Simulation summary

| Formula | System | Method | Remark | Ga 2p core-level binding energy shift relative to the Ga average in the defect-free film [eV] |
|---|---|---|---|---|
| low-density amorphous InGaZnO4 (4.75 g/cm³) | Ga atom (neighbours O at 1.83, 1.84, 1.85 and 1.87 Å; nearest metal Ga at 3.18 Å), quenched, defect-free, sample ID 5 | LAK ΔSCF on r2SCAN geometries | not checked against measurements; a learned potential made the glass | -0.04 |